At the HSE06 hybrid DFT level, yttrium nickel gallium silicide (Y3NiGa3Si2) (P-62m) (remark: without LO-TO splitting) shows a top zone-centre optical mode of 327 1/cm.
According to PET-MAD-S 1.6 (machine-learned potential), BaSrPtGa (R3m) (at 2 GPa) has a V/N of 33 Å3/atom.
According to mBEEF, CoNi2 (I4/mmm) (+1% biaxial strain in the (001) plane, other dimensions held) has a total magnetic moment per atom of 1.1 Bohr magnetons per atom.
At the optPBE-vdW level, hexagonal WC ([0001] axis strained uniaxially by +0.8%) shows a density of electronic states g(E) within roughly 0.2 eV on either side of the Fermi level of 0.143 states/eV per atom, an elastic strain energy of 1.765 meV atom⁻¹ and an axial stress under uniaxial loading (tensile positive) of 6.717 GPa.
According to DFT (PBEsol), calcium indium germanide (Ca3In2Ge) (Cmmm) has a Voigt–Reuss–Hill shear modulus of 24.32 GPa, a Hill Young's modulus EH of 60.92 GPa, a ħω_p (directional average) of 3.854 eV, a ⟨ρλ⟩ (orientational average) of 26.56 10⁻¹⁶ Ω m², a polycrystalline Poisson's ratio ν (Hill average) of 0.252 and a polycrystalline P-wave velocity of 4.023 km/s.
According to OFR2, intermetallic ZrVSn (P4/nmm) has a formation enthalpy of -0.3 eV per atom.
At the HSE06 hybrid DFT level, intermetallic TiRuAl2 (F-43m) shows a calculated minimum direct band gap of 0.864 eV.
At the PET-OMat-S (machine-learned potential) level, cesium lithium selenide (CsLiSe) (P42/mmc) shows a min. optical phonon freq. at Γ (imag. as negative) of -147.1 1/cm.
According to DFT (PBEsol), Sc2MgO4 (R3m) has a V/N of 12 Å3/atom.
According to DFT (PBEsol), TiAuAl2 (P4/mmm) has a Debye temperature from elastic constants of 400.7 K.
At the HSE06 hybrid DFT level, MgGa2SiN4 (I-42m) (biaxially strained by -3% in the (001) plane) shows a calculated electronic band gap of 4.5 eV.
At the r2SCAN meta-GGA level, intermetallic Mo2Ru (P4/mmm) shows a c-axis resistivity scaling figure of merit (ρ0λ) of 6.872 10⁻¹⁶ Ω m².
According to revTPSS, MgTlO6Br (P312) has a density of electronic states g(E) within roughly 0.2 eV on either side of the Fermi level of 0.491 states/eV per atom.
According to HSE06 hybrid DFT, RbNaTeCl6 (P312) has an electron effective mass m* of 1.65 m_0.
At the DFT (PBEsol) level, NaTl2InBr4 (P2/m) (remark: without LO-TO splitting) shows a top zone-centre optical mode of 118 1/cm.
At the rev-vdW-DF2 level, copper mercury aluminum sulfide (CuHg2AlS4) (I-4) shows a C11 of 82.30 GPa, a C12 of 58.82 GPa, a C13 of 55.19 GPa and a C33 of 76.52 GPa.
At the r²SCAN+D3(BJ) level, WMoS2Se2 (P-6m2) shows a V/N of 19 Å3/atom.
At the HSE06 hybrid DFT level, intermetallic MgScHf (P3m1) shows a Debye temperature from elastic constants of 315.2 K.
At the HLE16 level, Rb3AuSeS (R3c) shows a one-third of the trace of the high-frequency dielectric tensor of 2.793, a directionally averaged long-wavelength refractive index of 1.671 and a birefringence (ne − no) of 0.266.
At the HSE06 hybrid DFT level, calcium zirconium selenide (Ca6ZrSe8) (Fm-3m) shows a calculated electronic band gap of 2.6 eV.
According to DD-r²SCANH, Cd5SSeTe3 (R3m) has a calculated electronic band gap of 1.3 eV.
At the DFT (PBEsol) level, intermetallic HfMo (Cmme) shows a min. optical phonon freq. at Γ (imag. as negative) of 40.91 1/cm.
According to HSE06 hybrid DFT, intermetallic Nb2Ru (P-3m1) (under 2 GPa) has a calculated electronic band gap of 0.0 eV.
According to LC-ωPBE+SOC, In3AlSbAs3 (R3m) has a calculated electronic band gap of 4.9 eV.